Computed values

polar orthorhombic Hf0.5Zr0.5O2 whose cation sites are 12.5% Gd and 6.25% Ti, with 3.12% of the O sites vacant to compensate (zero stress, single Hf13Zr13Gd4Ti2O62 SQS, single domain, axis 1 ∥ long axis, axis 3 ∥ P (fluorite reference)) was studied in DFT-PBEsol (remark: not checked against measurements; the polar phase is strongly distorted), where its piezoelectric coefficient e33 equals -0.66 C/m2, its piezoelectric coefficient e31 equals -0.54 C/m2, its piezoelectric coefficient e32 equals -0.58 C/m2, its piezoelectric coefficient e15 equals 0.05 C/m2 and its piezoelectric coefficient e24 equals 0.74 C/m2. Within DFT-HSE06, polar orthorhombic (Pca21) Hf0.5Zr0.5O2 with Gd on 12.5% of the cation sites and compensating vacancies on 3.12% of the O sites (stress-free, one quasi-random Hf14Zr14Gd4O62 cell, single domain, axis 1 the long one and 3 along the polarization as counted from fluorite) (remark: not checked against measurements) is found to have a piezoelectric coefficient e33 of -0.58 C/m2, a piezoelectric coefficient e31 of -0.40 C/m2, a piezoelectric coefficient e32 of -1.05 C/m2, a piezoelectric coefficient e15 of 0.13 C/m2 and a piezoelectric coefficient e24 of 0.64 C/m2. beryllium-doped wurtzite ZnO (25% of cation sites) ((0001) layer biaxially strained by 0%, one quasi-random Zn36Be12O48 structure, one polar domain) was studied in DFT-PBEsol (remark: not checked against measurements), where its piezoelectric coefficient e33 equals 1.06 C/m2, its piezoelectric coefficient e31 equals -0.58 C/m2, its piezoelectric coefficient e15 equals -0.42 C/m2 and its substrate-clamped piezoelectric coefficient (e31,f) equals -1.05 C/m2. Within DFT (LDA), vacancy-compensated Ga-doped Pca2₁ Hf0.5Zr0.5O2, Ga on 6.25% of cation sites and vacancies on 1.56% of O sites (Hf15Zr15Ga2O63 SQS (one configuration), (001) film, in-plane strain +1% biaxial, single domain, long axis labelled 1, polarization axis labelled 3 with its sense taken from the fluorite parent) (remark: not checked against measurements) is found to have a piezoelectric coefficient e33 of -1.58 C/m2, a piezoelectric coefficient e31 of -1.42 C/m2, a piezoelectric coefficient e32 of -1.50 C/m2, a piezoelectric coefficient e15 of -0.27 C/m2 and a piezoelectric coefficient e24 of 0.90 C/m2. Within r2SCAN+rVV10, vacancy-compensated Mn-doped Pca2₁ ZrO2, Mn on 6.25% of cation sites and vacancies on 3.12% of O sites (zero stress, single Zr30Mn2O62 SQS, single domain, axis 1 ∥ long axis, axis 3 ∥ P (fluorite reference)) (remark: not checked against measurements) is found to have a piezoelectric coefficient e33 of -1.29 C/m2, a piezoelectric coefficient e31 of -1.30 C/m2, a piezoelectric coefficient e32 of -1.75 C/m2, a piezoelectric coefficient e15 of -0.18 C/m2 and a piezoelectric coefficient e24 of 0.63 C/m2. Within DFT (LDA), polar orthorhombic (Pca21) Hf0.5Zr0.5O2 with Si on 9.38% of the cation sites (zero stress, single Zr15Hf14Si3O64 SQS, single domain, axis 1 ∥ long axis, axis 3 ∥ P (fluorite reference)) (remark: not checked against measurements; functionals disagree widely) is found to have a piezoelectric coefficient e33 of -1.87 C/m2. yttrium-doped wurtzite AlN (41.7% of cation sites) (fully relaxed, single Al28Y20N48 SQS, single domain) was studied in r2SCAN+rVV10 (remark: not checked against measurements), where its piezoelectric coefficient e33 equals 2.31 C/m2, its piezoelectric coefficient e31 equals -0.79 C/m2, its piezoelectric coefficient e15 equals -0.41 C/m2 and its substrate-clamped piezoelectric coefficient (e31,f) equals -2.23 C/m2. Lu- and Ta-codoped o-Hf0.5Zr0.5O2 (Pca2₁), Lu at 12.5% and Ta at 12.5% of the cation sublattice (zero stress, single Hf12Zr12Lu4Ta4O64 SQS, single domain, axis 1 ∥ long axis, axis 3 ∥ P (fluorite reference)) was studied in DFT (LDA) (remark: not checked against measurements), where its piezoelectric coefficient e33 equals -1.59 C/m2, its piezoelectric coefficient e31 equals -1.38 C/m2, its piezoelectric coefficient e32 equals -1.46 C/m2, its piezoelectric coefficient e15 equals -0.19 C/m2 and its piezoelectric coefficient e24 equals 0.75 C/m2. polar orthorhombic (Pca21) ZrO2 ((101) film at +1% biaxial strain, single domain, axis 1 the long one and 3 along the polarization as counted from fluorite) was studied in DFT (LDA) (remark: not checked against measurements), where its piezoelectric coefficient e33 equals -1.67 C/m2, its piezoelectric coefficient e31 equals -1.38 C/m2, its piezoelectric coefficient e32 equals -1.61 C/m2, its piezoelectric coefficient e15 equals -0.20 C/m2 and its piezoelectric coefficient e24 equals 0.81 C/m2. wurtzite AlN with Zn on 8.33% of the cation sites and Zr on 8.33% of the cation sites (stress-free, one quasi-random Al40Zn4Zr4N48 cell, single domain) was studied in DFT-PBEsol (remark: not checked against measurements), where its piezoelectric coefficient e33 equals 1.86 C/m2, its piezoelectric coefficient e31 equals -0.70 C/m2, its piezoelectric coefficient e15 equals -0.35 C/m2 and its substrate-clamped piezoelectric coefficient (e31,f) equals -1.42 C/m2. Within r2SCAN+rVV10, vacancy-compensated Dy-doped Pca2₁ Hf0.5Zr0.5O2, Dy on 12.5% of cation sites and vacancies on 3.12% of O sites (zero stress, single Hf14Zr14Dy4O62 SQS, single domain, axis 1 ∥ long axis, axis 3 ∥ P (fluorite reference)) (remark: not checked against measurements; functionals disagree widely) is found to have a piezoelectric coefficient e33 of -0.76 C/m2. polar orthorhombic (Pca21) ZrO2 with Nb on 6.25% of the cation sites and N on 3.12% of the anion sites (zero stress, single Zr30Nb2O62N2 SQS, single domain, axis 1 ∥ long axis, axis 3 ∥ P (fluorite reference)) was studied in DFT-HSE06 (remark: not checked against measurements), where its piezoelectric coefficient e33 equals -1.52 C/m2, its piezoelectric coefficient e31 equals -2.55 C/m2, its piezoelectric coefficient e32 equals -2.13 C/m2, its piezoelectric coefficient e15 equals -0.43 C/m2 and its piezoelectric coefficient e24 equals 0.74 C/m2. indium-doped wurtzite Al0.75Sc0.25N (16.7% of cation sites) (fully relaxed, single Al28Sc12In8N48 SQS, single domain) was studied in DFT-HSE06 (remark: not checked against measurements), where its piezoelectric coefficient e33 equals 1.92 C/m2, its piezoelectric coefficient e31 equals -0.65 C/m2, its piezoelectric coefficient e15 equals -0.30 C/m2 and its substrate-clamped piezoelectric coefficient (e31,f) equals -1.61 C/m2. vacancy-compensated Tm-doped Pca2₁ HfO2, Tm on 12.5% of cation sites and vacancies on 3.12% of O sites (zero stress, single Hf28Tm4O62 SQS, single domain, axis 1 ∥ long axis, axis 3 ∥ P (fluorite reference)) was studied in DFT-PBEsol (remark: not checked against measurements), where its piezoelectric coefficient e33 equals -0.59 C/m2, its piezoelectric coefficient e31 equals 0.09 C/m2, its piezoelectric coefficient e32 equals -0.97 C/m2, its piezoelectric coefficient e15 equals 0.27 C/m2 and its piezoelectric coefficient e24 equals 0.70 C/m2. cation-deficient wurtzite AlN with 2.08% of cation sites vacant to compensate Ge on 6.25% of cation sites (fully relaxed, single Al44Ge3N48 SQS, single domain) was studied in DFT-HSE06 (remark: not checked against measurements), where its piezoelectric coefficient e33 equals 1.59 C/m2, its piezoelectric coefficient e31 equals -0.66 C/m2, its piezoelectric coefficient e15 equals -0.32 C/m2 and its substrate-clamped piezoelectric coefficient (e31,f) equals -1.12 C/m2. Within r2SCAN+rVV10, (Li, Ga)-codoped w-ZnO with Li on 4.17% and Ga on 4.17% of cation sites (fully relaxed, single Zn44Li2Ga2O48 SQS, single domain) (remark: not checked against measurements) is found to have a piezoelectric coefficient e33 of 1.32 C/m2, a piezoelectric coefficient e31 of -0.67 C/m2, a piezoelectric coefficient e15 of -0.52 C/m2 and a substrate-clamped piezoelectric coefficient (e31,f) of -1.35 C/m2.